beta-N4Si3 (P63/m), substitutional chromium on the silicon site (Cr_Si), charge -2, spin 2, about Cs symmetry, nucleus: N with 2 Si at 1.65 to 1.66 Å and 1 Cr at 1.94 Å, 1.94 Å from the atom with the most spin
functional: HSE06
principal ¹⁴N hyperfine value (smallest in size): -3.19 MHz
principal ¹⁴N hyperfine value (middle in size): -3.52 MHz
principal ¹⁴N hyperfine value (largest in size): -3.75 MHz
core-polarization part of the isotropic ¹⁴N hyperfine coupling: 0.13 MHz